DFT results

Task: estimate the RPA+ on HSE06's orbitals result for diffusion of interstitial tin in ordered zinc-blende InGaAs2 (2+ charge state) (remark: In r2SCAN a form with the displaced host atom further from the guest, or the host further rearranged, lies up to 0.1 eV below the lowest compact form; The program warned of gap_may_close).
Answer: diffusion barrier in the (0 0 1) plane 0.85 eV

Q: What does r²SCAN on a learned potential's paths give for Mg migration by the vacancy mechanism in MgZnO2 in Pmc21 (charge: 2, path: the easiest)?
A: The barrier height for migration is 1.19 eV.

Q: What does CCSD(T) embedded in RPA+ give for Ag migration by the interstitial mechanism in BAs (zinc-blende, charge +1) (remark: The region's orbitals weren't clearly set apart from the rest in both structures, so the two regions may not be alike; this method missed its lab check)?
A: The E_m (3D) is 1.03 eV.

Task: estimate the DFT (r2SCAN) result for diffusion of interstitial platinum in wurtzite aluminum nitride (neutral charge state) (remark: this method missed its lab check).
Answer: diffusion barrier in the (0 0 1) plane 1.27 eV

Task: estimate the hybrid DFT (HSE06) result for diffusion of interstitial aluminum in hexagonal boron nitride (1+ charge state) (remark: this method missed its lab check).
Answer: diffusion barrier in the (0 0 1) plane 0.20 eV

Q: What does hybrid DFT (HSE06) give for diffusion of interstitial tin in zinc-blende gallium antimonide (2+ charge state)?
A: The E_m (3D) is 1.52 eV.

Q: What does RPA+ on r²SCAN's orbitals give for Ni migration by the interstitial mechanism in TiO2 (anatase, charge +2, unpaired electrons: 2) (remark: this method missed its lab check)?
A: The E_m (3D) is 0.66 eV.

Q: What does DFT (r2SCAN) give for Cl migration by the interstitial mechanism in ZrO2 (tetragonal, charge -1) (remark: The r2SCAN search in the smaller supercell gave a path whose top lies 0.7 eV above this path's highest saddle in that same cell; With this defect the whole of the smaller supercell can distort from the tetragonal structure, and fall in r2SCAN by 1.8 eV; The lowest form's or the saddle's largest moves, in the smaller cell and then in HSE06, add up to over 0.8 Å, so HSE06's value is less sure; this method missed its lab check)?
A: The diffusion barrier in the (0 0 1) plane is 0.95 eV.

Q: What does hybrid DFT (HSE06) give for vacancy-assisted diffusion of substitutional tungsten on germanium sites in rutile germanium dioxide (2- charge state)?
A: The [0 0 1] migration barrier is 4.52 eV and the energy of the highest saddle point for an impurity jump is 4.08 eV.

Task: estimate the DFT (r2SCAN) result for vacancy-assisted diffusion of substitutional copper on ruthenium sites in hcp ruthenium.
Answer: E_m (3D) 2.10 eV, energy of the highest saddle point for an impurity jump 1.29 eV, activation energy of diffusion 4.75 eV, monovacancy formation energy 2.89 eV and solute-vacancy binding energy (positive = attractive) 0.24 eV

Q: What does HSE06 on a learned potential's paths give for diffusion of interstitial indium in In7GaP8 in F-43m, No. 216 (ion charge: 3, path: the easiest)?
A: The barrier height for migration is 0.96 eV.

Task: estimate the r²SCAN on a learned potential's paths result for migration of the oxygen vacancy in Y5Ge3O in P63/mcm, No. 193 (path: the easiest).
Answer: barrier height for migration 1.87 eV

Q: What does r²SCAN+rVV10 on a learned potential's paths give for diffusion of interstitial zinc in Zn2TeSe in P-4m2, No. 115 (ion charge: 2, path: the easiest)?
A: The barrier height for migration is 0.21 eV.

Task: estimate the DFT (r2SCAN) result for vacancy-assisted diffusion of substitutional tin on silicon sites in 4H-silicon carbide (2- charge state, unpaired electrons: 2) (remark: this method missed its lab check).
Answer: diffusion barrier in the (0 0 1) plane 2.93 eV

Q: What does RPA+ on HSE06's orbitals give for diffusion of interstitial silver in wurtzite zinc oxide (1+ charge state) (remark: this method missed its lab check)?
A: The diffusion barrier in the (0 0 1) plane is 0.47 eV.

Q: What does DFT (r2SCAN) give for diffusion of interstitial antimony in tetragonal strontium titanate (5+ charge state)?
A: The E_m (3D) is 3.76 eV.

Task: estimate the DFT (r2SCAN) result for Sn migration by the interstitial mechanism in Sc2O3 in Ia-3 (bixbyite, charge 0).
Answer: E_m (3D) 2.50 eV

Task: estimate the hybrid DFT (HSE06) result for vacancy-assisted diffusion of substitutional gallium on aluminum sites in zinc-blende aluminum arsenide (3- charge state).
Answer: E_m (3D) 1.91 eV and energy of the highest saddle point for an impurity jump 1.91 eV

Task: estimate the DFT (r2SCAN) result for diffusion of interstitial hafnium in corundum alumina (2+ charge state).
Answer: [0 0 1] migration barrier 2.94 eV and migration barrier ΔE_m in all three dimensions (upper limit) 3.53 eV

Task: estimate the RPA+ on r²SCAN's orbitals result for vacancy-assisted diffusion of substitutional nitrogen on oxygen sites in rhombohedral lanthanum aluminate (1+ charge state) (remark: this method missed its lab check).
Answer: E_m (3D) 1.42 eV

Q: What does DFT (r2SCAN) give for Ru migration by the interstitial mechanism in InP in F-43m (zinc-blende, charge 0, unpaired electrons: 2)?
A: The E_m (3D) is 0.50 eV.

Q: What does CCSD(T) embedded in RPA+ give for diffusion of interstitial arsenic in hexagonal lanthanum oxide (3+ charge state) (remark: The lowest form's or the saddle's largest moves, in the smaller cell and then in HSE06, add up to over 0.8 Å, so HSE06's value is less sure; In earlier runs, with structures that HSE06 relaxed itself, its barrier was 1.93 eV, so r2SCAN's may not suit this or the later methods; this method missed its lab check)?
A: The diffusion barrier in the (0 0 1) plane is 2.51 eV.

Task: estimate the HSE06 on a learned potential's paths result for migration of the indium vacancy in CuAu-type InGaP2 (ion charge: 3, path: the easiest).
Answer: barrier height for migration 1.67 eV

Q: What does hybrid DFT (HSE06) give for diffusion of interstitial arsenic in rhombohedral yttrium oxyfluoride (1- charge state) (remark: The lowest form's or the saddle's largest moves, in the smaller cell and then in HSE06, add up to over 0.8 Å, so HSE06's value is less sure)?
A: The E_m (3D) is 0.98 eV.

Q: What does RPA+ on r²SCAN's orbitals give for diffusion of interstitial germanium in diamond-cubic silicon (neutral charge state) (remark: r2SCAN's gap at that k-point is only 0.49 eV in one structure, and the RPA is unsure at small gaps)?
A: The E_m (3D) is 0.52 eV.

Task: estimate the r²SCAN on a learned potential's paths result for migration of the magnesium vacancy in Mg3N2 (magnesium nitride) in Ia-3, No. 206 (ion charge: 2, path: the easiest).
Answer: barrier height for migration 0.87 eV

Q: What does hybrid DFT (HSE06) give for vacancy-assisted diffusion of substitutional sulfur on oxygen sites in polar orthorhombic hafnium oxide (2+ charge state) (remark: this method missed its lab check)?
A: The [0 0 1] migration barrier is 1.61 eV.

Task: estimate the DFT (r2SCAN) result for Zr migration by the interstitial mechanism in GaN (wurtzite, charge +4) (remark: In r2SCAN a form with the displaced host atom further from the guest, or the host further rearranged, lies up to 0.2 eV below the lowest compact form; this method missed its lab check).
Answer: diffusion barrier in the (0 0 1) plane 1.36 eV

Q: What does hybrid DFT (HSE06) give for diffusion of interstitial nickel in rock-salt magnesium oxide (neutral charge state) (remark: this method missed its lab check)?
A: The E_m (3D) is 0.58 eV.

Task: estimate the r²SCAN+rVV10 on a learned potential's paths result for diffusion of interstitial cadmium in HgCd3Te4 in P-43m, No. 215 (ion charge: 2, path: the easiest).
Answer: barrier height for migration 0.60 eV

Task: estimate the CCSD(T) embedded in RPA+ result for diffusion of interstitial sulfur in zinc-blende ZnTe (2- charge state) (remark: this method missed its lab check).
Answer: E_m (3D) 0.93 eV

Task: estimate the r²SCAN on a learned potential's paths result for migration of the oxygen vacancy in Hf7ZrO16 in P1, No. 1 (ion charge: -2, path: the easiest).
Answer: barrier height for migration 0.66 eV